Simulation summary

| crystal | space group | lab value | theory | remark | formation energy [eV per atom] |
|---|---|---|---|---|---|
| Y2Bi2PCl | P3m1 | - | PET-OMat-S (machine-learned potential) | doubtful: it includes the strain energy of another functional's geometry | -0.75 |
| HfSi5N8 | I-4 | - | DFT (LDA) | - | -1.32 |
| RbVMnO6 | Imma | - | DFT (r2SCAN) | doubtful: it includes the strain energy of another functional's geometry | -1.78 |
| ordered Mg0.5Zn0.5 | R-3m | MgZn (phase not stated): formation enthalpy -17.6 kJ/mol | DFT (r2SCAN) | doubtful: it includes the strain energy of another functional's geometry | 0.04 |
| NiCu3 | P-6m2 | - | optB88-vdW | doubtful: it includes the strain energy of another functional's geometry | 0.03 |
| TiVCN | P4/mmm | - | PET-MAD-S 1.6 (machine-learned potential) | - | -1.24 |
| CrPbSTe | R3m | - | DFT (PBEsol) | not the ground state | -0.29 |
| Ba2AsTaO6 | Fm-3m | - | MACE-MPA-0 (machine-learned potential) | - | -2.61 |
| NbRe5 | Cmmm | - | DFT (LDA) | - | 0.14 |
| GaBNP | Pmm2 | - | r²SCAN+rVV10 | - | 0.40 |
| Ag4CTe6O | P-62m | - | DFT (PBE) | - | 0.22 |
| BaH2 | Pnma | formation enthalpy -40.9 kcal/mol, or -0.591 eV/atom (298 K) | DFT (PBE) | - | -0.51 |
| Si5C4Ge | Cm | - | DFT (LDA) | - | 0.19 |
| spinel ZnAl2Se4 | - | - | DFT (PBE) | - | -0.80 |
| SnNb2CGe2 | I-4m2 | - | AM05 | doubtful: it includes the strain energy of another functional's geometry | 0.27 |
| cubic BaF2 | Fm-3m | formation enthalpy -1207.1 kJ/mol (298 K) | DFT (LDA) | - | -4.09 |